Computed values

When the isolated neutral B–Sr diatomic system (in the lowest electronic state located) is calculated with scalar-relativistic r2SCAN, the gap from the lowest to the next electron configuration found with the atoms 0.125 Å apart is 0.14 eV, the gap from the lowest to the next electron configuration found with the atoms 0.15 Å apart is 0.21 eV, the gap from the lowest to the next electron configuration found with the atoms 0.2 Å apart is 0.11 eV, the gap from the lowest to the next electron configuration found with the atoms 0.25 Å apart is 0.16 eV, the gap from the lowest to the next electron configuration found with the atoms 0.3 Å apart is 0.87 eV and the gap from the lowest to the next electron configuration found with the atoms 0.6 Å apart is 0.88 eV. We ran scalar-relativistic r2SCAN on the isolated neutral B–Ne diatomic system (in the lowest electronic state located) and found that its gap from the lowest to the next electron configuration found with the atoms 0.25 Å apart is 0.97 eV, its gap from the lowest to the next electron configuration found with the atoms 0.3 Å apart is 0.95 eV, its gap from the lowest to the next electron configuration found with the atoms 0.35 Å apart is 0.13 eV, its gap from the lowest to the next electron configuration found with the atoms 0.4 Å apart is 0.73 eV, its gap from the lowest to the next electron configuration found with the atoms 0.45 Å apart is 0.69 eV and its gap from the lowest to the next electron configuration found with the atoms 0.5 Å apart is 0.61 eV. When the isolated neutral Ge–Bi diatomic system (in the lowest electronic state located) is calculated with scalar-relativistic r2SCAN, the gap from the lowest to the next electron configuration found with the atoms 0.35 Å apart is 0.49 eV, the gap from the lowest to the next electron configuration found with the atoms 0.4 Å apart is 0.64 eV, the gap from the lowest to the next electron configuration found with the atoms 0.5 Å apart is 0.32 eV, the gap from the lowest to the next electron configuration found with the atoms 0.6 Å apart is 0.04 eV, the gap from the lowest to the next electron configuration found with the atoms 0.7 Å apart is 0.53 eV and the gap from the lowest to the next electron configuration found with the atoms 2 Å apart is 0.97 eV. When the isolated neutral In–Hg diatomic system (in the lowest electronic state located) is calculated with scalar-relativistic r2SCAN, the gap from the lowest to the next electron configuration found with the atoms 0.4 Å apart is 0.81 eV, the gap from the lowest to the next electron configuration found with the atoms 0.5 Å apart is 0.55 eV, the gap from the lowest to the next electron configuration found with the atoms 0.6 Å apart is 0.54 eV, the gap from the lowest to the next electron configuration found with the atoms 1 Å apart is 0.68 eV, the gap from the lowest to the next electron configuration found with the atoms 1.2 Å apart is 0.13 eV and the gap from the lowest to the next electron configuration found with the atoms 1.4 Å apart is 0.44 eV. We ran scalar-relativistic r2SCAN on the isolated neutral Si–Ru diatomic system (in the lowest electronic state located) and found that its gap from the lowest to the next electron configuration found with the atoms 1.6 Å apart is 0.25 eV, its gap from the lowest to the next electron configuration found with the atoms 1.8 Å apart is 0.33 eV and its gap from the lowest to the next electron configuration found with the atoms 2 Å apart is 0.36 eV. We ran scalar-relativistic r2SCAN on an isolated pair of neutral F and Ga atoms (lowest electronic state found) and found that its gap from the lowest to the next electron configuration found with the atoms 0.15 Å apart is 0.98 eV, its gap from the lowest to the next electron configuration found with the atoms 0.5 Å apart is 0.37 eV, its gap from the lowest to the next electron configuration found with the atoms 0.6 Å apart is 0.16 eV, its gap from the lowest to the next electron configuration found with the atoms 0.7 Å apart is 0.94 eV and its gap from the lowest to the next electron configuration found with the atoms 0.8 Å apart is 0.34 eV. We ran scalar-relativistic r2SCAN on the isolated neutral Fe–Au diatomic system (in the lowest electronic state located) and found that its gap from the lowest to the next electron configuration found with the atoms 1.2 Å apart is 0.54 eV, its gap from the lowest to the next electron configuration found with the atoms 1.3 Å apart is 0.95 eV, its gap from the lowest to the next electron configuration found with the atoms 1.4 Å apart is 0.41 eV, its gap from the lowest to the next electron configuration found with the atoms 1.5 Å apart is 0.10 eV, its gap from the lowest to the next electron configuration found with the atoms 1.6 Å apart is 0.26 eV and its gap from the lowest to the next electron configuration found with the atoms 1.8 Å apart is 0.77 eV. We ran scalar-relativistic r2SCAN on an isolated pair of neutral Al and Hg atoms (lowest electronic state found) and found that its gap from the lowest to the next electron configuration found with the atoms 2.4 Å apart is 0.74 eV and its gap from the lowest to the next electron configuration found with the atoms 2.6 Å apart is 0.53 eV. When the isolated neutral S–Ru diatomic system (in the lowest electronic state located) is calculated with scalar-relativistic r2SCAN, the gap from the lowest to the next electron configuration found with the atoms 0.25 Å apart is 0.07 eV, the gap from the lowest to the next electron configuration found with the atoms 0.3 Å apart is 0.09 eV, the gap from the lowest to the next electron configuration found with the atoms 0.35 Å apart is 0.50 eV, the gap from the lowest to the next electron configuration found with the atoms 0.4 Å apart is 0.88 eV, the gap from the lowest to the next electron configuration found with the atoms 0.45 Å apart is 0.50 eV and the gap from the lowest to the next electron configuration found with the atoms 0.5 Å apart is 0.42 eV. When the isolated neutral Br–Xe diatomic system (in the lowest electronic state located) is calculated with scalar-relativistic r2SCAN, the gap from the lowest to the next electron configuration found with the atoms 0.3 Å apart is 0.56 eV, the gap from the lowest to the next electron configuration found with the atoms 0.35 Å apart is 0.82 eV, the gap from the lowest to the next electron configuration found with the atoms 0.5 Å apart is 0.25 eV, the gap from the lowest to the next electron configuration found with the atoms 0.6 Å apart is 0.75 eV, the gap from the lowest to the next electron configuration found with the atoms 0.7 Å apart is 0.65 eV and the gap from the lowest to the next electron configuration found with the atoms 1 Å apart is 0.99 eV. When an isolated pair of neutral B and Ar atoms (lowest electronic state found) is calculated with scalar-relativistic r2SCAN, the gap from the lowest to the next electron configuration found with the atoms 3 Å apart is 0.20 eV. We ran scalar-relativistic r2SCAN on the isolated neutral P–V diatomic system (in the lowest electronic state located) and found that its gap from the lowest to the next electron configuration found with the atoms 0.3 Å apart is 0.61 eV, its gap from the lowest to the next electron configuration found with the atoms 0.35 Å apart is 0.11 eV, its gap from the lowest to the next electron configuration found with the atoms 0.4 Å apart is 0.68 eV, its gap from the lowest to the next electron configuration found with the atoms 0.6 Å apart is 0.91 eV, its gap from the lowest to the next electron configuration found with the atoms 0.7 Å apart is 0.34 eV and its gap from the lowest to the next electron configuration found with the atoms 0.8 Å apart is 0.22 eV. When the isolated neutral Cu–Hg diatomic system (in the lowest electronic state located) is calculated with scalar-relativistic r2SCAN, the gap from the lowest to the next electron configuration found with the atoms 0.4 Å apart is 0.85 eV, the gap from the lowest to the next electron configuration found with the atoms 0.45 Å apart is 0.05 eV, the gap from the lowest to the next electron configuration found with the atoms 0.8 Å apart is 0.91 eV, the gap from the lowest to the next electron configuration found with the atoms 0.9 Å apart is 0.18 eV, the gap from the lowest to the next electron configuration found with the atoms 1 Å apart is 0.02 eV and the gap from the lowest to the next electron configuration found with the atoms 1.1 Å apart is 0.52 eV. When an isolated pair of neutral Rb and Ir atoms (lowest electronic state found) is calculated with scalar-relativistic r2SCAN, the gap from the lowest to the next electron configuration found with the atoms 0.35 Å apart is 0.35 eV, the gap from the lowest to the next electron configuration found with the atoms 0.4 Å apart is 0.12 eV, the gap from the lowest to the next electron configuration found with the atoms 1.8 Å apart is 0.93 eV, the gap from the lowest to the next electron configuration found with the atoms 2 Å apart is 0.13 eV, the gap from the lowest to the next electron configuration found with the atoms 2.2 Å apart is 0.76 eV and the gap from the lowest to the next electron configuration found with the atoms 2.4 Å apart is 0.48 eV. We ran scalar-relativistic r2SCAN on the isolated neutral Ga–Sb diatomic system (in the lowest electronic state located) and found that its gap from the lowest to the next electron configuration found with the atoms 0.4 Å apart is 0.85 eV, its gap from the lowest to the next electron configuration found with the atoms 0.45 Å apart is 0.20 eV, its gap from the lowest to the next electron configuration found with the atoms 0.5 Å apart is 0.83 eV, its gap from the lowest to the next electron configuration found with the atoms 0.6 Å apart is 0.14 eV, its gap from the lowest to the next electron configuration found with the atoms 0.7 Å apart is 0.90 eV and its gap from the lowest to the next electron configuration found with the atoms 1.8 Å apart is 0.81 eV. When an isolated pair of neutral Mn and Ag atoms (lowest electronic state found) is calculated with scalar-relativistic r2SCAN, the gap from the lowest to the next electron configuration found with the atoms 1.4 Å apart is 0.70 eV, the gap from the lowest to the next electron configuration found with the atoms 1.5 Å apart is 0.13 eV, the gap from the lowest to the next electron configuration found with the atoms 1.6 Å apart is 0.74 eV, the gap from the lowest to the next electron configuration found with the atoms 1.8 Å apart is 0.90 eV and the gap from the lowest to the next electron configuration found with the atoms 2 Å apart is 0.96 eV. When the isolated neutral B–Ti diatomic system (in the lowest electronic state located) is calculated with scalar-relativistic r2SCAN, the gap from the lowest to the next electron configuration found with the atoms 0.9 Å apart is 0.14 eV, the gap from the lowest to the next electron configuration found with the atoms 1 Å apart is 0.34 eV, the gap from the lowest to the next electron configuration found with the atoms 1.5 Å apart is 0.63 eV and the gap from the lowest to the next electron configuration found with the atoms 1.6 Å apart is 0.24 eV. We ran scalar-relativistic r2SCAN on the isolated neutral Ti–In diatomic system (in the lowest electronic state located) and found that its gap from the lowest to the next electron configuration found with the atoms 0.25 Å apart is 0.63 eV, its gap from the lowest to the next electron configuration found with the atoms 0.4 Å apart is 0.83 eV, its gap from the lowest to the next electron configuration found with the atoms 0.45 Å apart is 0.45 eV, its gap from the lowest to the next electron configuration found with the atoms 0.5 Å apart is 0.28 eV, its gap from the lowest to the next electron configuration found with the atoms 0.6 Å apart is 0.08 eV and its gap from the lowest to the next electron configuration found with the atoms 0.7 Å apart is 0.37 eV. We ran scalar-relativistic r2SCAN on an isolated pair of neutral Mn and Zr atoms (lowest electronic state found) and found that its gap from the lowest to the next electron configuration found with the atoms 0.3 Å apart is 0.23 eV, its gap from the lowest to the next electron configuration found with the atoms 0.4 Å apart is 0.80 eV, its gap from the lowest to the next electron configuration found with the atoms 0.45 Å apart is 0.99 eV, its gap from the lowest to the next electron configuration found with the atoms 0.5 Å apart is 0.57 eV, its gap from the lowest to the next electron configuration found with the atoms 0.6 Å apart is 0.15 eV and its gap from the lowest to the next electron configuration found with the atoms 1.5 Å apart is 0.91 eV. We ran scalar-relativistic r2SCAN on the isolated neutral Ge–Tl diatomic system (in the lowest electronic state located) and found that its gap from the lowest to the next electron configuration found with the atoms 2.2 Å apart is 0.56 eV and its gap from the lowest to the next electron configuration found with the atoms 2.4 Å apart is 0.96 eV. We ran scalar-relativistic r2SCAN on an isolated pair of neutral S and Zr atoms (lowest electronic state found) and found that its gap from the lowest to the next electron configuration found with the atoms 1 Å apart is 0.46 eV, its gap from the lowest to the next electron configuration found with the atoms 1.1 Å apart is 0.14 eV, its gap from the lowest to the next electron configuration found with the atoms 1.2 Å apart is 0.05 eV, its gap from the lowest to the next electron configuration found with the atoms 1.3 Å apart is 0.09 eV, its gap from the lowest to the next electron configuration found with the atoms 1.4 Å apart is 0.05 eV and its gap from the lowest to the next electron configuration found with the atoms 1.5 Å apart is 0.26 eV. We ran scalar-relativistic r2SCAN on the isolated neutral Sc–Ga diatomic system (in the lowest electronic state located) and found that its gap from the lowest to the next electron configuration found with the atoms 0.2 Å apart is 0.14 eV, its gap from the lowest to the next electron configuration found with the atoms 0.25 Å apart is 0.28 eV, its gap from the lowest to the next electron configuration found with the atoms 0.3 Å apart is 0.24 eV, its gap from the lowest to the next electron configuration found with the atoms 0.35 Å apart is 0.88 eV, its gap from the lowest to the next electron configuration found with the atoms 0.4 Å apart is 0.93 eV and its gap from the lowest to the next electron configuration found with the atoms 0.45 Å apart is 0.04 eV. When the isolated neutral Ag–Ir diatomic system (in the lowest electronic state located) is calculated with scalar-relativistic r2SCAN, the gap from the lowest to the next electron configuration found with the atoms 0.45 Å apart is 0.06 eV, the gap from the lowest to the next electron configuration found with the atoms 0.5 Å apart is 0.28 eV, the gap from the lowest to the next electron configuration found with the atoms 0.6 Å apart is 0.99 eV, the gap from the lowest to the next electron configuration found with the atoms 0.7 Å apart is 0.22 eV, the gap from the lowest to the next electron configuration found with the atoms 0.8 Å apart is 0.33 eV and the gap from the lowest to the next electron configuration found with the atoms 0.9 Å apart is 0.04 eV. We ran scalar-relativistic r2SCAN on the isolated neutral N–O diatomic system (in the lowest electronic state located) and found that its gap from the lowest to the next electron configuration found with the atoms 0.05 Å apart is 0.02 eV, its gap from the lowest to the next electron configuration found with the atoms 0.1 Å apart is 0.70 eV, its gap from the lowest to the next electron configuration found with the atoms 0.125 Å apart is 0.13 eV, its gap from the lowest to the next electron configuration found with the atoms 0.15 Å apart is 0.25 eV, its gap from the lowest to the next electron configuration found with the atoms 0.2 Å apart is 0.70 eV and its gap from the lowest to the next electron configuration found with the atoms 0.25 Å apart is 0.91 eV. We ran scalar-relativistic r2SCAN on the isolated neutral Ne–Cl diatomic system (in the lowest electronic state located) and found that its gap from the lowest to the next electron configuration found with the atoms 0.125 Å apart is 1 eV, its gap from the lowest to the next electron configuration found with the atoms 0.15 Å apart is 0.37 eV, its gap from the lowest to the next electron configuration found with the atoms 0.2 Å apart is 0.17 eV, its gap from the lowest to the next electron configuration found with the atoms 0.25 Å apart is 0.48 eV, its gap from the lowest to the next electron configuration found with the atoms 0.3 Å apart is 0.75 eV and its gap from the lowest to the next electron configuration found with the atoms 0.35 Å apart is 0.07 eV. We ran scalar-relativistic r2SCAN on an isolated pair of neutral Br and Tc atoms (lowest electronic state found) and found that its gap from the lowest to the next electron configuration found with the atoms 1 Å apart is 0.72 eV, its gap from the lowest to the next electron configuration found with the atoms 1.1 Å apart is 0.16 eV, its gap from the lowest to the next electron configuration found with the atoms 1.2 Å apart is 0.28 eV, its gap from the lowest to the next electron configuration found with the atoms 1.3 Å apart is 0.48 eV, its gap from the lowest to the next electron configuration found with the atoms 1.4 Å apart is 0.05 eV and its gap from the lowest to the next electron configuration found with the atoms 1.6 Å apart is 0.20 eV. We ran scalar-relativistic r2SCAN on an isolated pair of neutral Si and Pd atoms (lowest electronic state found) and found that its gap from the lowest to the next electron configuration found with the atoms 0.35 Å apart is 0.10 eV, its gap from the lowest to the next electron configuration found with the atoms 0.4 Å apart is 0.32 eV, its gap from the lowest to the next electron configuration found with the atoms 0.45 Å apart is 0.21 eV, its gap from the lowest to the next electron configuration found with the atoms 0.5 Å apart is 0.29 eV, its gap from the lowest to the next electron configuration found with the atoms 0.6 Å apart is 0.99 eV and its gap from the lowest to the next electron configuration found with the atoms 0.7 Å apart is 0.08 eV. We ran scalar-relativistic r2SCAN on the isolated neutral Cl–La diatomic system (in the lowest electronic state located) and found that its gap from the lowest to the next electron configuration found with the atoms 1.2 Å apart is 0.36 eV, its gap from the lowest to the next electron configuration found with the atoms 1.3 Å apart is 0.45 eV, its gap from the lowest to the next electron configuration found with the atoms 1.4 Å apart is 0.15 eV, its gap from the lowest to the next electron configuration found with the atoms 1.5 Å apart is 0.51 eV, its gap from the lowest to the next electron configuration found with the atoms 1.6 Å apart is 0.16 eV and its gap from the lowest to the next electron configuration found with the atoms 2 Å apart is 0.11 eV. We ran scalar-relativistic r2SCAN on an isolated pair of neutral Ca atoms (lowest electronic state found) and found that its gap from the lowest to the next electron configuration found with the atoms 3.25 Å apart is 0.20 eV, its gap from the lowest to the next electron configuration found with the atoms 3.5 Å apart is 0.09 eV and its gap from the lowest to the next electron configuration found with the atoms 3.75 Å apart is 0.34 eV. We ran scalar-relativistic r2SCAN on the isolated neutral Be–Ba diatomic system (in the lowest electronic state located) and found that its gap from the lowest to the next electron configuration found with the atoms 0.2 Å apart is 0.15 eV, its gap from the lowest to the next electron configuration found with the atoms 0.25 Å apart is 0.55 eV, its gap from the lowest to the next electron configuration found with the atoms 0.3 Å apart is 0.28 eV, its gap from the lowest to the next electron configuration found with the atoms 0.4 Å apart is 0.06 eV, its gap from the lowest to the next electron configuration found with the atoms 0.45 Å apart is 0.43 eV and its gap from the lowest to the next electron configuration found with the atoms 0.5 Å apart is 0.03 eV. We ran scalar-relativistic r2SCAN on the isolated neutral Ag–I diatomic system (in the lowest electronic state located) and found that its gap from the lowest to the next electron configuration found with the atoms 0.9 Å apart is 0.35 eV. When the isolated neutral Te–Ta diatomic system (in the lowest electronic state located) is calculated with scalar-relativistic r2SCAN, the gap from the lowest to the next electron configuration found with the atoms 0.4 Å apart is 0.82 eV, the gap from the lowest to the next electron configuration found with the atoms 0.5 Å apart is 0.53 eV, the gap from the lowest to the next electron configuration found with the atoms 1.2 Å apart is 0.25 eV, the gap from the lowest to the next electron configuration found with the atoms 1.3 Å apart is 0.96 eV, the gap from the lowest to the next electron configuration found with the atoms 1.4 Å apart is 0.05 eV and the gap from the lowest to the next electron configuration found with the atoms 1.6 Å apart is 0.28 eV.